Task: estimate the transition-state theory on optB88-vdW//r2SCAN+rVV10 (no better than guessing on published processes) result for the initial uptake of trichloro(cyclopentadienyl)hafnium with no inhibitor on bare Cu(111) versus AlN(0001), with NH2 on three in four of the top Al atoms and NH3 on the rest (precursor at 10 Pa) (remark: r2SCAN+rVV10 missed its lab check on sticking probabilities; first steps on ideal surfaces, not a film's selectivity; the limits are for a further step that takes 1 s or no time; this approach missed its lab check on selectivity).
Answer: lower limit of log10 of the uptake rate on Cu(111) over that on AlN (150 °C) 3.4, lower limit of log10 of the uptake rate on Cu(111) over that on AlN (250 °C) 0.7, lower limit of log10 of the uptake rate on Cu(111) over that on AlN (350 °C) -1.1, upper limit of log10 of the uptake rate on Cu(111) over that on AlN (150 °C) 12.3, upper limit of log10 of the uptake rate on Cu(111) over that on AlN (250 °C) 11.0 and upper limit of log10 of the uptake rate on Cu(111) over that on AlN (350 °C) 9.8